Calculated properties

Compound, Symmetry, System, Method, Remark, ¹⁴N isotropic hyperfine coupling constant [MHz], Dipolar hyperfine coupling T of ¹⁴N (A∥ = A_iso + 2T) [MHz], ¹⁴N quadrupole coupling constant e²qQ/h [MHz], Site spin magnetisation (Voronoi-cell integration) [electrons]
wurtzite AlN, P6₃mc, "Hf_{Al}–Ge_{Al} complex, charge +1, spin 1/2, about C1 symmetry, nucleus: N with 3 Al at 1.89 to 1.91 Å and 1 Ge at 1.92 Å, 1.92 Å from the atom with the most spin", DD-PBE0 on HSE06 geometries, this charge is never the stable one, 37.7, 3.45, 1.76, 0.083